Simulation summary

K5NaO2Cl2 (No. 38) / HSE06 / computed E_gap 2.6 eV
Yb2GeS4 (No. 11) / HSE06 / computed E_gap 1.8 eV
TlHg2AlCl4 (No. 1) / HSE06 / computed E_gap 2.1 eV
Y3MnCo8 (No. 160) / r²SCAN / computed E_gap 0.0 eV
Sr6CaH12 (No. 148) / HSE06 / computed E_gap 0.0 eV
Ba3PbO4 (C2/m) / r²SCAN / computed E_gap 2.5 eV
La8Ge5P (No. 82) / r²SCAN / computed E_gap 0.0 eV
Cs3CeF7 (No. 8) / r²SCAN / computed E_gap 3.3 eV
H-type La2Si2O7 (P-1) / HSE06 / computed E_gap 6.8 eV
Ti3Ni4As4 (I-42m) / HSE06 / computed E_gap 1.1 eV
Li3Ni3IO8 (No. 166) / HSE06 / computed E_gap 2.7 eV
Li3Ga(BO3)2 (No. 2) / HSE06 / computed E_gap 6.2 eV